## orthorhombic LaMg2Ni (space group Cmcm), r2SCAN cell and atomic positions, with b > c > a
r2SCAN + spin-orbit coupling + Boltzmann transport with a constant mean free path results
remark: the same calculation in r2SCAN missed its lab check; a component's sign depends on the scattering that is assumed; so anisotropic that a polycrystal's value can lie far from the mean
ordinary RH (B ∥ a, B → 0, 295 K): 9.05 ×10⁻¹⁰ m³/C
ordinary low-field Hall coefficient RH for B ∥ b at 295 K (negative for electrons): 1.08 ×10⁻¹⁰ m³/C
ordinary part of the weak-field Hall coefficient at 295 K for H//c (RH < 0 if electron-like): -2.65 ×10⁻¹⁰ m³/C
directional mean of the ordinary Hall coefficient for ωcτ ≪ 1 at 295 K (RH < 0 for electrons): 2.50 ×10⁻¹⁰ m³/C

## the reaction SiF4* → SiF3* + F* on Si-terminated PtSi(011) (axes b < a < c)
r2SCAN+rVV10//rev-vdW-DF2 results
remark: the same calculation in rev-vdW-DF2 missed its lab check
energy barrier for the surface reaction from the adsorbed initial state: 0.85 eV
energy of the activated complex relative to the reactant in the gas phase: 0.57 eV

## gaseous SnCl4(NH3), name: amminetetrachlorotin
B2GP-PLYP-D3(BJ)//ωB97X-D3(BJ) results
remark: not checked against measurements
vertical IE: 11.00 eV
adiabatic IE: 10.00 eV
vertical electron affinity: 0.96 eV
adiabatic electron affinity EA_ad: 2.08 eV
vertical detachment energy (VDE) of the anion: 3.64 eV

## aqueous half-reaction [Au(H2O)4]³⁺ + 2 e⁻ ⇌ [Au(H2O)2]⁺ + 2 H2O
r2SCAN-D4/SMD//B3LYP-D4 with no outer waters and a literature proton hydration energy results
remark: the same calculation in ωB97M-V/SMD missed its lab check; the method's mean absolute error on like measurements is 0.26 V
standard reduction potential E° versus the standard hydrogen electrode: 2.05 V

## polar orthorhombic (Pca21) ZrO2 with La on 6.25% of the cation sites and Nb on 6.25% of the cation sites, stress-free, one quasi-random Zr28La2Nb2O64 cell, uniform polarization reversal with oxygen crossing the cation planes, through Pbcm
DFT (LDA) results
remark: the same calculation in r2SCAN+rVV10 missed its lab check; real films switch at far lower fields
intrinsic Ec from the steepest slope of the path (forward): 14.2 MV/cm
homogeneous-switching coercive field from the path's steepest slope, backward: 13.9 MV/cm

## alpha-quartz silicon(IV) oxide, complex formed by P substituting for Si and F substituting for O, charge +1, spin 1/2, about C1 symmetry, nucleus: O with 1 P at 1.55 Å and 1 Si at 1.68 Å, 1.55 Å from the atom with the most spin
DFT-HSE06 results
remark: this charge is never the stable one
net p-electron spin within the atom's projector augmented-wave sphere: 0.087 electrons

## Ir(111) surface carrying 11.8 adsorbed bromine atoms per nm², with no termination before adsorption, removal of one surface atom as IrBr2(g), 0.76 nm² supercell
RPBE//r2SCAN+rVV10 results
remark: not checked against measurements; a rebuilt layer, which a real surface needn't reach; an upper bound
removal energy at the easiest site found, with any ligands taken from the surface: 2.21 eV

## gas-phase dissociation InMe(CF3) → In(CF3) + CH3
r2SCAN-D4//ωB97X-D3(BJ) results
remark: not checked against measurements
D_0: 0.96 eV